With HISS, we obtain for interstitial H near the GeO<sub>2</sub>/Ge(110) interface (host a-GeO<sub>2</sub>, depth from interface 2: 1.3 Å, bonded neighbors: 1 O at q = +1, 1 O at q = -1) (remark: one site in one model; a metastable level in HSE06; its rebonding leaves an atom further out short of a bond; the H stays a proton, with its electrons on the stack's own atoms; its depth differs with its charge; the same calculation in HSE06 missed its lab check) a thermodynamic transition level ε(0/-1) relative to the Ge valence band maximum of 0.84 eV.

With HISS, we obtain for V_Ge near the pseudomorphic Ge/Si(001) interface (3.6 Å into the Ge from interface 1, at a site bonded to 4 Ge) (remark: one site in one model; the same calculation in HSE06 missed its lab check) a thermodynamic transition level ε(0/-1) relative to the Ge valence band maximum of 0.21 eV and a thermodynamic transition level ε(-1/-2) relative to the Ge valence band maximum of 0.49 eV.

With HISS, we obtain for a (V_O + 2H) defect near the interface of HfO<sub>2</sub> with the Ge(001) substrate (0.4 Å into amorphous HfO<sub>2</sub> from interface 1, the upper Ge(001) face against HfO<sub>2</sub>) (remark: one site in one model; a metastable level in HSE06; includes a wider rearrangement of the stack; the same calculation in HSE06 missed its lab check) a thermodynamic transition level ε(+1/0) relative to the Ge valence band maximum of 0.41 eV.